Calculated properties

Crystal; Space group; System; Functional; Remark; Result; experiment
Nb₅NiPtTi; Pmm2, no. 25; +1.5% biaxial strain parallel to (100); DFT-r2SCAN; -; "density of states within about 0.2 eV of the Fermi level 0.784 states/eV per atom; energy relative to the unstrained cell 9.204 meV/atom; mean in-plane stress, positive in tension 5.822 GPa"; -
AsCl₂F; Cm, no. 8; at p = 1 GPa; PBEsol+D3(BJ); -; hole mass (harmonic mean over directions) 1.338 m_e; -
Cl₆InTl; C2, no. 5; -1.2% biaxial strain parallel to (001); M05; -; calculated band gap 4.94 eV; -
hexagonal MoTe₂; -; +1.5% biaxial (11-20) strain at constant perpendicular cell length; DFT-HSE06; -; calculated band gap 1.24 eV; unstrained MoTe2 (P63/mmc): band gap 1.0 eV (indirect, bulk)
ZrTa2W8; C2/m; -; DFT-HSE06; -; calculated band gap 0.00 eV; -
C₃NbTaV₂; R3m, no. 160; -; MACE-MPA-0 (machine-learned potential); -; bulk modulus 263 GPa; -
Si; P42/mnm; -; LC-ωPBE; doubtful: it includes the strain energy of another functional's geometry; energy relative to the P43212 structure -27.68 meV/atom; -
B₂CSc; Pmma, no. 51; -; mBEEF; doubtful: it includes the strain energy of another functional's geometry; formation energy -0.47 eV/atom; -
MnFeGe2; P4/mmm; -1.5% biaxial strain in the (100) plane; DFT (LDA); -; "density of states within about 0.2 eV of the Fermi level 0.825 states/eV per atom; mean Fermi velocity 2.911 10⁵ m/s; spin polarisation near the Fermi level -21.80 %; largest spin moment on one atom 0.527 μB"; -
BaFe₄O₇; P6₃/m, no. 176; -; PBEsol+DMFT; not the ground state; "largest lasting moment of a d shell in the paramagnet 4.722 μB; largest instantaneous moment of a d shell 4.747 μB"; -
C₈H₁₀INO; P-1, no. 2; -; r2SCAN+D3(BJ); -; volume 10.2 Å³/atom; -
Mo₂NiPt; Pmm2, no. 25; at p = 6 GPa; TM; -; calculated band gap 0.00 eV; -